{"formula": "α-aluminum oxide", "sg": "R-3c", "case": "pair made of the oxygen self-interstitial and silicon at the aluminum position (O(i)–Si(Al)), charge 0, spin 1/2, about C1 symmetry, nucleus: O with 3 Al at 1.83 to 1.94 Å and 1 O at 1.89 Å, 1.89 Å from the atom with the most spin", "xc": "r²SCAN on HSE06 geometries", "remark": "this charge is never the stable one", "¹⁷O quadrupolar coupling constant CQ [MHz]": -4.72, "Voronoi atomic spin population ρ [electrons]": 0.448}
{"formula": "HfO2", "sg": "Pca21", "case": "Sc on Hf's site, charge +1, spin 1, about C1 symmetry, nucleus: O with 3 Hf at 2.03 to 2.23 Å, 2.57 Å from the atom with the most spin", "xc": "r²SCAN on HSE06 geometries", "remark": "a lower, rearranged state exists; the electron may be partly the host's own", "¹⁷O quadrupolar coupling constant CQ [MHz]": 2.06, "Voronoi atomic spin population ρ [electrons]": 0.117}